Calculations on the dissociation of adsorbed MoO(OH)Br2 into adsorbed MoO2Br2 and H on Mo/N-terminated β-Mo2N(001) with harmonic transition-state theory on optB88-vdW//rev-vdW-DF2 (remark: the same calculation in rev-vdW-DF2 missed its lab check on barriers) yield a log10 of the forward rate constant in s⁻¹ at 200 °C of 3.8, a log10 of the forward rate constant in s⁻¹ at 300 °C of 5.4, a log10 of the forward rate constant in s⁻¹ at 400 °C of 6.5 and a lg(k_rev/s⁻¹) at 300 °C, site-normalised, unit coverages of -2.4.

Calculations on CHCCC(ads) → CHC(ads) + C2(ads) on Ru(0001) with harmonic transition-state theory on RPBE//rev-vdW-DF2 yield a log10 of the forward rate constant in s⁻¹ at 200 °C of -0.4, a log10 of the forward rate constant in s⁻¹ at 300 °C of 1.9, a log10 of the forward rate constant in s⁻¹ at 400 °C of 3.5 and a lg(k_rev/s⁻¹) at 300 °C, site-normalised, unit coverages of 0.2.